DFT results

Ni4Au3 [I4/mmm] by PET-OMat-S (machine-learned potential) (remark: without LO-TO splitting) -> ω_max(Γ) 238 cm^-1
WMn2AlB4 [Pmmm, #47] by PBEsol+DMFT -> largest screened d-shell local moment in the paramagnetic phase 1.013 μB, max. d-shell μ_inst 2.099 μB, quasiparticle mass enhancement 1/Z 2.526
MgSc2HfO [P4/mmm] by DFT-LDA -> electronic DOS in a window of about ±0.2 eV centered on the Fermi energy 0.607 states/eV per atom
MoPd4 [R-3m] by MACE-MPA-0 (machine-learned potential) -> elastic stiffness coefficient c44 54.21 GPa, Poisson's ratio νH in the Hill approximation 0.345, speed of sound (longitudinal, polycrystalline) 4.723 km/s, polycrystalline transverse sound velocity 2.295 km/s, ΘD (elastic) 308.9 K
AuAgBr5 [C2/m], +1.6% biaxial strain in the (100) plane by r2SCAN+D3(BJ) -> electronic DOS in a window of about ±0.2 eV centered on the Fermi energy 0.374 states/eV per atom, energy relative to the unstrained structure 2.796 meV atom⁻¹, average in-plane stress (tensile positive) 0.840 GPa
Ni2S2ClI [Pmm2] by SCAN+rVV10 (remark: doubtful: it includes the strain energy of another functional's geometry) -> E_f -0.52 eV/atom
Fe3N2 [R-3c, #167] by MS-PBEl -> V/N 8.6 Å³/atom
Zr4TiAl3 [Fmmm, #69] by optPBE-vdW -> magnetic moment per atom 0.09 Bohr magnetons per atom
Pb3CdSe4 [P4/mmm, #123], -1.5% [110] uniaxial strain by DFT (PBEsol) -> electronic DOS in a window of about ±0.2 eV centered on the Fermi energy 0.036 states/eV per atom, energy relative to the unstrained structure 2.760 meV atom⁻¹, uniaxial stress (+ tensile, − compressive) -2.112 GPa
Li2CdSiTe4 [I-42m], -1.5% uniaxial strain along [001] by r2SCAN meta-GGA -> V/N 30.4 Å³/atom
Sn2Si4C5Ge [Pmm2, #25], under 5 GPa pressure by HSE06 hybrid DFT -> electronic DOS in a window of about ±0.4 eV centered on the Fermi energy 0.050 states/eV per atom
tetraphosphorus nonasulfide [P21/c, #14], -1% [100] uniaxial strain by rVV10 (remark: doubtful: the k-points may have missed a band edge, or a crossing of bands) -> electron effective mass m* 1.53 m0
Rb3SbF6 [R3, #146], (0001) biaxial strain, ε = +2% by r2SCAN meta-GGA -> energy relative to the unstrained structure 2.451 meV atom⁻¹, average in-plane stress (tensile positive) 1.190 GPa
SrCaNI [R3m, #160] by DFT (PBEsol) -> bulk modulus K 51 GPa
LiScSn2O6 [R3, #146] by SevenNet-0+D3(BJ) (machine-learned potential) -> bulk modulus K 135 GPa
FeCo3Ni3 [Cm] by PBEsol+DMFT -> largest screened d-shell local moment in the paramagnetic phase 1.991 μB, max. d-shell μ_inst 2.470 μB
MnCr2SiSe6 [R3, #146], (0001) biaxial strain, ε = -2% by DFT (PBEsol) -> V/N 18.9 Å³/atom
Pb3MgS4 [P4/mmm, #123], biaxially strained by +3% in the (001) plane, cell otherwise fixed by SCAN -> electron effective mass m* 0.18 m0
Fe3CoSi4 [R3] by DFT (PBEsol) -> bulk modulus K 227 GPa
PbZrN2 [R-3m, #166] by r2SCAN+SOC -> E_f -0.69 eV/atom
PbVO3 [P21/m, #11] by BEEF-vdW -> maximum atom-resolved spin moment 1.000 μB
InGaAl5Sb7 [R3m, #160] by r2SCAN+SOC -> electron effective mass m* 0.09 m0
HfZr2VN4 [C2, #5] by DFT (PBEsol) -> electronic DOS in a window of about ±0.4 eV centered on the Fermi energy 0.443 states/eV per atom, spin polarization around the Fermi energy 19.26 %, maximum atom-resolved spin moment 1.020 μB
CS2 [P42/mnm], at 4 GPa by r2SCAN+D3(BJ) -> lowest optical-branch frequency at the BZ center (negative for an imaginary mode) 91.93 cm^-1
RbYbSe2 [R-3m], +0.5% biaxial strain in the (0001) plane by OFR2 (remark: 4f levels left out) -> energy relative to the unstrained structure 0.360 meV atom⁻¹, average in-plane stress (tensile positive) 0.439 GPa
Li3ClI2 [Imm2, #44] by TASK -> orientationally averaged effective hole mass (harmonic average) 1.166 m0
TaWFe4 [P-3m1, #164] by r2SCAN meta-GGA -> magnetic moment per atom 1.58 Bohr magnetons per atom
Ti2NbB4 [Immm, #71] by DFT (PBEsol) -> calculated energy band gap 0.00 eV
TaSe5 [Cmcm, #63] by HISS -> electronic DOS in a window of about ±0.4 eV centered on the Fermi energy 0.256 states/eV per atom
CaBi2GeO6 [R3, #146] by HSE06 hybrid DFT -> onset of the high-absorption region (α ≥ 10/μm) 4.319 eV, R at 589 nm 15.72 %, refractive index n (λ = 589 nm) 2.314, extinction coefficient κ (λ = 589 nm) 0.000, refractive index n (λ = 193 nm) 2.474, extinction coefficient κ (λ = 193 nm) 1.689
WCo4Al5 [P4/mmm, #123] by r2SCAN meta-GGA -> ΘD (elastic) 555.0 K
CoPt5Zn4 [P4/mmm] by rVV10 -> E_f -0.42 eV/atom